Formula  Symmetry  Functional  Result
FScSe  No. 63  DFT-r2SCAN  ε∞ (isotropic average) 6.181; n_avg (long-wavelength limit, mean over directions) 2.486
Ag2CdSiTe4  No. 121  vdW-DF-cx  calculated min. direct gap 0.221 eV